Calculated properties

HSE06 on r2SCAN geometries run on amorphous oxide of In and Ga in the atomic ratio 2:1, Ga atom (bonded to 5 O; 3.61 Å from the defect) at interstitial H (charge +1; as a hydroxyl; nearest metals Ga at 2.4 Å, In at 2.4 Å, Ga at 2.6 Å, Ga at 2.6 Å and In at 2.8 Å) (remark: such values missed their lab check; a learned potential made the glass; includes a lasting rearrangement of the glass; the sign means little, as η is near 1) finished: C_Q(⁷¹Ga) = -13.5 MHz
r2SCAN+rVV10 run on free-standing (011) slab of monoclinic (P21/c) HfO2 with 8 cation layers, H2O coverage of 3 per 37 Å² on each side (remark: not checked against measurements) finished: layer-averaged bond length for cation layer 1 (layer 1 outermost, both faces averaged) = 2.123 Å, layer-averaged bond length for cation layer 2 (layer 1 outermost, both faces averaged) = 2.113 Å, layer-averaged bond length for cation layer 3 (layer 1 outermost, both faces averaged) = 2.121 Å, layer-averaged bond length for cation layer 4 (layer 1 outermost, both faces averaged) = 2.120 Å
r²SCAN run on amorphous indium gallium zinc oxide with an atomic ratio of In:Ga:Zn = 1:1:2, O atom (bonded to 4 Zn; 3.34 Å from the defect) at an O vacancy (charge 0; the missing O was bonded to 2 In and 2 Zn; nearest metals Zn at 1.7 Å, In at 1.8 Å, In at 2.5 Å, Zn at 2.6 Å and Zn at 3.5 Å) (remark: not checked against measurements; a learned potential made the glass; with the core hole its sign may differ) finished: initial-state oxygen 1s core-electron binding energy minus its mean value in the film without defects = -0.06 eV, O 1s binding energy shift without final-state effects, relative to the same atom in the absence of the defect = -0.15 eV
r2SCAN+rVV10//rev-vdW-DF2 run on *HCOO → *HCO + *O over Mo(111) (remark: not checked against measurements) finished: reaction energy at infinite separation of the adsorbed species = -0.32 eV
r²SCAN run on hexagonal tantalum(III) nitride (TaN) [P-6m2], structure type WC, [0001] tensile test at a constant 4 GPa confining pressure, otherwise relaxed, stress and strain zeroed after hydrostatic loading (remark: past the first instability in r2SCAN) finished: enthalpy per atom at 17.5% tensile strain relative to zero strain = 643.2 meV/atom, enthalpy per atom at 20% tensile strain relative to zero strain = 809.6 meV/atom, enthalpy per atom at 22.5% tensile strain relative to zero strain = 987.2 meV/atom, enthalpy per atom at 25% tensile strain relative to zero strain = 1174.0 meV/atom, enthalpy per atom at 27.5% tensile strain relative to zero strain = 1367.9 meV/atom, enthalpy per atom at 30% tensile strain relative to zero strain = 1566.8 meV/atom
r2SCAN with semicore states run on amorphous indium gallium zinc oxide with an atomic ratio of In:Ga:Zn = 5:1:3, In atom (bonded to 6 O at 2.11 to 2.32 Å), quenched sample no. 3, free of defects (remark: such values missed their lab check, which had only other elements; a learned potential made the glass) finished: indium-115 quadrupolar coupling C_Q = -176 MHz
r²SCAN run on amorphous In-Zn oxide (In:Zn = 1:2), O atom (bonded to 1 In and 3 Zn at 1.96 to 2.11 Å), defect-free, quenched sample 1 (remark: such values missed their lab check; a learned potential made the glass) finished: ¹⁷O quadrupole coupling constant (C_Q) = -1.76 MHz, quadrupole asymmetry parameter η = 0.66
r²SCAN run on amorphous SiOCN with 11% H and one added Mo atom, charge state 0, averaged over the lowest-energy site in each cell (remark: this method missed its lab check; the glass is a bond-switching model) finished: dNN of Mo = 1.87 Å
r2SCAN with HSE06 band edges run on 3C-SiC [F-43m], Cu on C's site, in the growth that favours it most, with chemical potentials relative to the elements of -0.1 eV for Cu and -0.59 eV for C (remark: an unsure finite-size correction; not checked against measurements) finished: defect formation energy ΔHD,q (q = +3, EF = EV) = 1.76 eV
transition-state theory on optB88-vdW//r2SCAN+rVV10 run on Ru(0001) (clean surface), reaction [C7H5O]* + HfCp(NMe2)3 → NMe2* + [C7H5O]Hf(C5H5)(NMe2)2* (HfCp(NMe2)3 = (cyclopentadienyl)tris(dimethylamido)hafnium) at a full inhibitor layer of benzaldehyde (bound by benzaldehyde → C7H5O* + ½ H2; 2.5 per nm²), at a gas pressure of 10 Pa, in a 1.57 nm² simulation cell (remark: not checked against measurements; a higher saddle may lie on the way; a surface atom is drawn up, over an unknown barrier; from a constrained structure, not a true saddle; with estimated vibrations) finished: log10 k_fwd (k_fwd in s⁻¹, adsorbed reactant) at 250 °C = -8.9
r2SCAN-D4//ωB97X-D3(BJ) run on the gas-phase dissociative ionization e⁻ + CF3Br → CF3⁺ + Br + 2 e⁻ finished: thermochemical reaction threshold ΔE(0 K) = 12.03 eV
LAK on r2SCAN geometries run on amorphous indium gallium zinc oxide with an atomic ratio of In:Ga:Zn = 2:3:1, Zn atom (bonded to 3 O and 1 H; to 4 O without the defect; 1.70 Å from the defect) at an O vacancy holding two H (charge 0; as two H on metals; the missing O was bonded to 1 In and 2 Ga; nearest metals Ga at 1.8 Å, In at 2.1 Å, Ga at 2.5 Å, Zn at 3.3 Å and Ga at 3.4 Å) (remark: such values missed their lab check; a learned potential made the glass) finished: C_Q (e²qQ/h) of ⁶⁷Zn = 19.7 MHz
transition-state theory on HSE06-D3(BJ)//r2SCAN+rVV10 run on amorphous Si3N4 with 4.3 NH2 and 4.3 NH per nm², reaction [C5H7O2]* + HfCl4 → Cl* + [C5H7O2]HfCl3 at a full inhibitor layer of acetylacetone (enol) (bound by Hacac + NH2* → C5H7O2* + NH3; 3.4 per nm²), less one molecule per cell,, 1.16 nm² cell, gas at 10 Pa (remark: not checked against measurements; an unconfirmed saddle; its edge-sharing tetrahedra may be unusually reactive; one patch of a glass that a learned potential made; the separated products may be too high; the slab has a lower form; with estimated vibrations) finished: log10(r_net / s⁻¹) per site at 150 °C, competing reactions neglected = -12.5, log10(r_net / s⁻¹) per site at 250 °C, competing reactions neglected = -7.9, log10(r_net / s⁻¹) per site at 350 °C, competing reactions neglected = -6.6
ωB97X-D3(BJ) run on the gas-phase addition MoOCl4 + HCl → Mo(OH)Cl5 finished: H–Cl distance in the product (broken bond) = 2.47 Å, residual H···Cl Mayer bond order in the product after cleavage of that bond = 0.02, newly formed Mo–Cl bond distance in the product = 2.35 Å, MBO(Mo–Cl) for the new bond in the product = 1.02, newly formed H–O bond distance in the product = 0.97 Å, MBO(H–O) for the new bond in the product = 0.92
RPBE run on single Mo adatom on uncoated TiN(100), no reaction with the surface (remark: the same calculation in r2SCAN+rVV10 missed its lab check) finished: energy released on adsorbing a free atom from vacuum (positive if exothermic) = 1.69 eV
PBE0-D3(BJ)//ωB97X-D3(BJ) run on gaseous Ni(NH2NH)(tmeda)Cl, tmeda: tetramethylethylenediamine (remark: a ground state's spin is unsure) finished: singlet–triplet gap (ES − ET) = 7.8 kJ mol⁻¹
r2SCAN-D4//ωB97X-D3(BJ) run on gas-phase dissociative electron attachment e⁻ + SeCl(OEt) → Se(OEt)⁻ + Cl (remark: not checked against measurements) finished: thermochemical reaction threshold ΔE(0 K) = 0.94 eV
HSE06 run on near-interface Al_Ga with added F in a-SiO2/a-InGaZnO4 (model 2), depth in a-InGaZnO4 = 4.1 Å, relative to interface 1 (remark: one site in one model; this method missed its lab check) finished: isotropic HFCC (17O) of the atom with the largest spin population, charge state 0 = -51.9 MHz
HSE06 on r2SCAN geometries run on ZnO (space group P63mc) doped with 2.6×10²¹ cm⁻³ Al (6.25% of the Zn sublattice), periodic dopants in the neutral charge state, lattice vectors of the r2SCAN-relaxed undoped host, spin-orbit effects omitted (remark: not checked against measurements) finished: Fermi energy EF above the conduction-band minimum (CBM) = 1.807 eV
B2GP-PLYP-D3(BJ)//ωB97X-D3(BJ) run on polar dissociation of an isolated Ta(SiH3)Cl4 molecule to Ta(SiH3)Cl3⁺ and Cl⁻ by electron impact (remark: not checked against measurements) finished: thermochemical reaction threshold ΔE(0 K) = 7.48 eV
optB88-vdW//rev-vdW-DF2 run on O2(a) → 2 O(a) over Rh(111) predosed with Cl to 6.0 atoms/nm², in-plane cell area 1.01 nm² (remark: not checked against measurements) finished: reaction energy at infinite separation of the adsorbed species = -2.05 eV
ωB97M-V//ωB97X-D3(BJ) run on gaseous Mo(EtCp)(CO)2(NO), name: dicarbonyl(ethylcyclopentadienyl)(nitrosyl)molybdenum finished: cation energy change on optimisation from the neutral molecule's geometry = -0.34 eV, energy change on structural relaxation of the anion after vertical electron attachment = -0.56 eV
ωB97M-V/SMD//B3LYP-D4 run on aqueous cleavage of the Si-H bond of Si(BH3⁻)(SiH3)(OH)-H (a cluster model of silicon with boron) by OH⁻, plus 3 explicit H2O, etchant conc. 1 M, proceeding associatively (remark: this method missed its lab check; continuum solvation is poor at so high a charge) finished: ΔEel(separated reactants → product complex) = -94.3 kJ mol⁻¹
ωB97M-V//ωB97X-D3(BJ) run on gaseous Ir(CO)(PMe3), name: carbonyl(trimethylphosphine)iridium (remark: not checked against measurements) finished: vertical ionization potential = 7.14 eV, anion VDE = 1.43 eV
PBEsol on HSE06 geometries run on monoclinic gallium sesquioxide, Cr atom occupying a Ga lattice site, charge +2, spin 1/2, on the Ga site with 4 O at a mean 1.84 Å, about Cs symmetry, nucleus: O with 1 Cr at 1.69 Å and 1 Ga at 2.14 Å, 1.69 Å from the atom with the most spin (remark: the sign means little, as η is near 1) finished: electric quadrupole interaction constant eQV_zz/h of O-17 = 2.07 MHz
r²SCAN run on Si solute at the Σ9 (221)[1-10] STGB in fcc Cu, boundary loaded with 1.3 solute atoms per nm² (remark: this method missed its lab check) finished: segregation energy at the most favorable segregation site, referenced to the lowest-energy bulk Cu site (negative means segregation is favorable) = -0.22 eV
PBE0-D3(BJ)//ωB97X-D3(BJ) run on reactant complex for gas-phase abstraction from TaI5 by SiH3 to give TaI4 and SiH3I, doublet state (remark: not checked against measurements; strong spin-orbit coupling is left out) finished: enthalpy change from the free reactants at 298 K = -28.3 kJ mol⁻¹
HSE06 on r2SCAN geometries run on amorphous oxide of Ga and Zn in the atomic ratio 2:1, O atom (bonded to 2 Ga and 2 Zn; 2.65 Å from the defect) at interstitial H (charge -1; as H on metal; nearest metals Zn at 1.7 Å, Zn at 1.8 Å, Zn at 1.9 Å, Ga at 3.1 Å and Ga at 3.5 Å) (remark: such values missed their lab check; a learned potential made the glass; usually not the lowest form at this charge; includes a lasting rearrangement of the glass) finished: ¹⁷O quadrupole coupling constant (C_Q) = -3.76 MHz
ωB97M-V//ωB97X-D3(BJ) run on gas-phase ion-pair formation e⁻ + Zr(NMe2)(OH)2 → Zr(NMe2)(OH)⁺ + OH⁻ + e⁻ (remark: not checked against measurements) finished: thermochemical reaction threshold ΔE(0 K) = 9.64 eV
ωB97M-V/SMD//B3LYP-D4 run on intermediate in the aqueous oxidation of the Si-Si bond of SiH2(OH)-SiF3 (a cluster model of silicon) by HO2⁻, 3 further explicit waters, etchant at 1 mol/L, multistep oxidation; at this point: with the bond whole finished: Si-Si Wiberg bond order (bond to the leaving group) = 0.83, charge of the central Si in Knizia's intrinsic atomic orbital scheme = 0.72 e, IAO charge on the leaving Si = 1.62 e
r2SCAN+rVV10 run on HCHO adsorbate on the (0001) surface of α-quartz SiO2 with a geminal silanol coverage of 9.7 per nm², non-dissociative adsorption, θ = 0.70 nm⁻² (remark: at best metastable, as a reacted form is lower in r2SCAN+rVV10) finished: net Bader charge of the adsorbate = 0.01 e, vacuum level shift ΔE_vac due to adsorption = -0.45 eV
PBE0-D3(BJ)/SMD//B3LYP-D4 with no outer waters run on aqueous conversion of [Ru(SO4)(OH)(H2O)4] (octahedral, doublet, ligand bound by 1 sulfuryl O) to [Ru(SO4)(OH)(H2O)3] (octahedral, doublet, ligand bound by 2 sulfuryl O), balanced by liquid water; ligand, in any protonation state: sulfate (remark: not checked against measurements) finished: change in standard Gibbs free energy at 25 °C = 13.8 kJ mol⁻¹